First-principles data

DFT (r2SCAN) gives tetragonal Mn3Pd (#115) an average DOS within approximately ±0.4 eV of the Fermi level of 0.568 states/eV per atom and a maximum site-projected spin moment of 3.971 μ_B.